Computed values

Crystal  Symmetry  Method  Remark  Highest zone-center phonon frequency [cm-1]
Na2YSbTe4  P2/m, no. 10  MACE-MPA-0 (machine-learned potential)  without LO-TO splitting  172
InSnAs  I4mm  GGA-PBEsol  without LO-TO splitting  109